According to r²SCAN, trigonal Rh2AlSi2 (space group P-3m1) has an enthalpy of formation of -0.7 eV per atom. At the optPBE-vdW level, Nb3SeS5 (space group R3) shows an enthalpy of formation of -1.1 eV per atom.